r2SCAN-D4//ωB97X-D3(BJ) run on polar dissociation of an isolated OsO2F molecule to OsOF⁺ and O⁻ by electron impact (remark: not checked against measurements; a ground state's spin is unsure) finished: 0 K thermochemical threshold energy = 14.60 eV
r2SCAN+rVV10 run on HCOOH on unpassivated NiSi(010) in Pnma notation (short axis = b), non-dissociative adsorption, θ = 0.89 nm⁻² (remark: the thin slab distorts; the surface is metastable, as it has a lower form) finished: E_def(surface) = 0.28 eV, molecular deformation energy on adsorption = 3.02 eV, ΔE_int of the deformed adsorbate and slab = -5.25 eV, E_c^nl contribution to E_ads = -0.27 eV, change in vibrational zero-point energy (ZPE) due to adsorption = 0.04 eV, largest harmonic wavenumber of the adsorbed species = 3689 cm-1
r2SCAN+rVV10 run on cubic rocksalt (B1) GaN with calcium and hafnium substituting 16.7% and 16.7% of the cations, respectively, zero external stress, random alloy modelled by one Ga32Ca8Hf8N48 SQS finished: effective coordination number of gallium = 4.1, average bond distance of Ga to its bonded neighbors = 2.012 angstrom, effective coordination number of hafnium = 5.5, average bond distance of Hf to its bonded neighbors = 2.179 angstrom, effective coordination number of calcium = 5.5, average bond distance of Ca to its bonded neighbors = 2.420 angstrom
RPBE at r2SCAN's lattice run on monoclinic hafnium oxide (P2_1/c), F substitutional on O, charge +1, at a 3-fold site of O, C1 symmetry, atom: the defect's F, with 3 Hf and 2 O as neighbours finished: Einstein wavenumber ν̃_E in the stiffest direction with the remaining atoms held fixed = 471 cm-1
DFT (LDA) run on polar orthorhombic (Pca21) HfO2 with Pb on 3.12% of the cation sites and compensating vacancies on 1.56% of the O sites, stress-free, one Hf31PbO63 SQS, homogeneous ferroelectric reversal along the tetragonal-mediated path (remark: the same calculation in r2SCAN+rVV10 missed its lab check; the tetragonal structure is no minimum here, so the path may pass by others; real films switch at far lower fields) finished: intrinsic coercive field from the maximum slope of the switching path, forward = 15.8 MV/cm, intrinsic coercive field from max. dE/dP along the path, backward switching = 11.0 MV/cm
RPBE//rev-vdW-DF2 run on the reaction CCHCH2CC* → CCHCHCC* + H* on Ru(0001) finished: activation barrier relative to the adsorbed reactant = 0.94 eV
DFT (r2SCAN) run on amorphous InGaZnO_x (In/Ga/Zn molar ratio 1/1/2), Zn atom (bonded to 4 O; to 5 O without the defect; 2.39 Å from the defect) at an O vacancy holding one H (charge +1; as H on metal; the missing O was bonded to 1 In, 1 Ga and 2 Zn; nearest metals In at 2.0 Å, Zn at 2.3 Å, Zn at 2.4 Å, Ga at 2.7 Å and Zn at 3.5 Å) (remark: such values missed their lab check; a learned potential made the glass; includes a lasting rearrangement of the glass) finished: ⁶⁷Zn quadrupolar coupling constant C_Q = -21.0 MHz, electric field gradient asymmetry parameter = 0.31
r2SCAN-D4//ωB97X-D3(BJ) run on entrance-channel complex of the protolysis WF6(g) + HN(CH3)2(g) → W(N(CH3)2)F5(g) + HF(g), S = 0 (remark: not checked against measurements) finished: ΔH(298 K) relative to separated reactants = -63.6 kJ/mol